Computed values

formula & system & functional & remark & result \\
\hline
hydroxylated monoclinic HfO2(-111), with 2.3 terminal OH, 2.3 bridging OH and 2.3 H2O per nm² & O atom (bonded to Ru; one of 2 alike) of intact adsorbed RuO4, coverage 0.76 per nm² & r²SCAN on r²SCAN+rVV10 geometries & a bond of the surface opens; less sure, as electrons probably drifted into a level that the hole pulls down & Bader charge of O (with the core hole, counting its charge) -0.45 e; adsorbate's gain of Bader electrons with the core hole (which overstates the charge transfer) 0.59 \\
GaF3(01-12) at its fivefold site & ligand transfer F* + AlCl(CH3)2 → Cl* + AlF(CH3)2, which hands Cl to a top Ga atom (originally bonded to 5 F; already with 2 Cl in place of as many F), 2.01 nm² cell & r²SCAN+rVV10 & - & zero-point correction to the adsorption energy before reaction 0.07 eV \\